Calculated properties

## NaCaYF6 in P312
r²SCAN results
bulk modulus: 55 GPa

## Li2NiOsO6 in R3
r2SCAN+rVV10 results
formation energy: -1.47 eV per atom

## CoSeS in P213, transition: Curie
PBE linear response, mean field results
mean-field Curie temperature by linear response: 413 K

## Li2FeO3 in P-1
PBEsol+DMFT at 600 K results
magnetic ions' share of the states at the poorer edge of that gap: 47 %

## Li2FeSiO4 in P21
HSE results
computed band gap: 3.64 eV

## MgNiSi in Pnma
r²SCAN results
shear modulus: 61 GPa
Young's modulus: 156 GPa

## SrCuF5 in C2/c
r²SCAN results
computed least direct gap: 1.37 eV

## LuPd2Sb in Fm-3m
GGA-PBE results
density: 10.98 g/cm³
energy above competing phases: 69 meV/atom
cohesive energy: 4.39 eV/atom
states at Fermi level: 0.28 per eV per atom

## Ge2SiO6 in C2/m
r2SCAN+rVV10 results
computed band gap: 3.38 eV

## Si2P2S in Cc
HSEsol results
computed band gap: 2.35 eV

## Na2CoSiO4 in Pc
r2SCAN+U results
density: 3.24 g/cm³
energy above competing phases: -12 meV/atom

## AuCu3-type LaTl3
r²SCAN results
formation energy: -0.43 eV per atom
experiment: formation enthalpy -43.27 kcal/mol (AuCu3 type, 298 K, DTA)

## SrFeO2Cl in Pnna
r²SCAN results
formation energy: -2.34 eV per atom

## YbCuAl2 in R-3m
r²SCAN results
volume: 17.7 Å³ per atom

## ThMnC in P42/mmc
GGA-PBE results
largest atomic moment: 2.21 μB
magnetisation: 0.00 T
size of the spin polarisation at Fermi level: 0.0 %
lead of parallel spins over the best other order: -43 meV per magnetic atom

## CePdSn in Pnma
r²SCAN results
density: 8.51 g/cm³
energy above competing phases: -97 meV/atom
cohesive energy: 4.71 eV/atom
states at Fermi level: 0.84 per eV per atom

## CuMn4Ti3O12 in P1
r²SCAN results
density: 4.94 g/cm³
cohesive energy: 5.73 eV/atom
states at Fermi level: 0.191 per eV per atom

## KTlTi2S4 in R-3m
r²SCAN results
formation energy: -1.38 eV per atom

## Rb2Nb3Cl9 in C2/m
r2SCAN+rVV10 results
magnetic moment: 0.00 μB per atom

## NiMn2VO6 in R-3
r2SCAN+rVV10 results
formation energy: -2.11 eV per atom

## Cs2SnF6 in P-3m1
r2SCAN+rVV10 results
volume: 18.5 Å³ per atom

## LaPaO4 in I41/amd
r²SCAN results
density: 8.56 g/cm³
energy above competing phases: 36 meV/atom
cohesive energy: 7.56 eV/atom

## Ba2ZnAs2 in Ibam
an optimally tuned hybrid (PBE-based, with a spin-orbit correction) results
computed excess of the least direct gap over the band gap, by the optimally tuned hybrid: 0.10 eV

## LiSO3F in R-3
r2SCAN+rVV10 results
computed least direct gap: 7.64 eV